Q: What does r2SCAN+rVV10 give for the reaction Sn-O + H2O → Sn-OH + H-O of one molecule with one Sn-O bond in amorphous SnO2 (at one 2.22 Å bond picked as typical, with the attacked Sn bonded to 7 O, and the leaving O to 3 Sn at angles of 113° and 139° to the bond, at the transition state) (remark: a learned potential made the glass; the attacked bond doesn't fully break)?
A: The Bader charge on the attacked Sn atom is 2.53 e, the Bader charge q(O) of the leaving atom is -1.26 e, the partial charge (Bader) on the molecule's O is -1.30 e and the Bader effective charge of the H atom that undergoes transfer is 0.59 e.